Simulation summary

According to HSE06 + spin-orbit coupling, electrons in TlHPO3 in P21/c has a Seebeck coefficient at 600 K (doping 1e+18 per cm³) of -664 μV/K, a Seebeck coefficient at 600 K (doping 1e+19 per cm³) of -466 μV/K, a Seebeck coefficient at 600 K (doping 1e+20 per cm³) of -273 μV/K and a Seebeck coefficient at 600 K (doping 1e+21 per cm³) of -104 μV/K. According to r2SCAN + spin-orbit coupling, electrons in CaAu2F12 in P-4m2 has a Seebeck coefficient at 600 K (doping 1e+18 per cm³) of -709 μV/K, a Seebeck coefficient at 600 K (doping 1e+19 per cm³) of -511 μV/K, a Seebeck coefficient at 600 K (doping 1e+20 per cm³) of -317 μV/K and a Seebeck coefficient at 600 K (doping 1e+21 per cm³) of -145 μV/K.